crystal & symmetry & system & theory & remark & result \\
\hline
rhombohedral Hf$_{3}$Si$_{3}$N$_{8}$ & R$\bar{3}$m & - & vdW-DF3-opt2 & - & average volume per atom 10.8 A^3/atom \\
trigonal Al$_{2}$SrC$_{2}$ & P$\bar{3}$m1 & - & LDA & - & directional harmonic mean hole mass ⟨1/m$_{h}$*⟩⁻¹ 0.473 m₀; Hill-averaged shear modulus G$_{H}$ 109.8 GPa; E$_{VRH}$ 256.7 GPa; C$_{11}$ 283.3 GPa; C$_{12}$ 56.42 GPa \\
orthorhombic ordered SnS$_{0.5}$Te$_{0.5}$ & Pmn2$_{1}$ & - & rVV10 & - & average volume per atom 30.2 A^3/atom \\
orthorhombic HgSrBaAs$_{2}$ & Cmc2$_{1}$ & - & LDA & doubtful: it includes the strain energy of another functional's geometry & E$_{f}$ -0.96 eV/atom \\
rhombohedral AlAu$_{2}$Sr & R$\bar{3}$m & - & PET-MAD-S 1.6 (machine-learned potential) & - & Hill-averaged shear modulus G$_{H}$ 29.41 GPa; E$_{VRH}$ 76.67 GPa; C$_{11}$ 122.6 GPa; C$_{12}$ 52.84 GPa; C$_{13}$ 39.24 GPa; C$_{33}$ 88.34 GPa \\
tetragonal TiCs$_{2}$Br$_{4}$Cl$_{2}$ & I4/mmm & - & PET-OMat-S (machine-learned potential) & - & E$_{f}$ -1.80 eV/atom \\
cubic Rb$_{2}$SCl$_{6}$ & Fm$\bar{3}$m & uniaxially strained by +1% along [111] & PBEsol & - & elastic strain energy 0.140 meV atom⁻¹; σ (uniaxial, tension positive) 0.231 GPa \\
rhombohedral PbCrS$_{2}$ & R$\bar{3}$m & - & PBEsol & - & C$_{12}$ 47.43 GPa; C$_{13}$ 41.28 GPa; C$_{33}$ 160.8 GPa; C$_{44}$ 5.24 GPa; maximum local spin moment 2.605 μ_B; Hill-averaged Poisson ratio 0.385 \\